| Compound | Case | Theory | Remark | net growth per cycle (GPC) of Mo at 400 °C [atoms/nm²] |
|---|---|---|---|---|
| thermal atomic layer deposition of Mo on Mo(110) from Mo(C₆H₆)₂ and NH₃, with Mo(C₆H₆)₂ dosed first | doses: 10 Pa for 2 s then 100 Pa for 10 s, with 5 s purges | a mean-field microkinetic model on optB88-vdW//rev-vdW-DF2 (worse than guessing on published processes) | this model missed its lab check; the model has no sink for the precursor's carbon, so any that stays limits growth; no growth of Mo, with solid C favoured; that may be false, as this functional puts deposition too far uphill; the precursor alone deposits more if its residues can form a compound | 0.00 |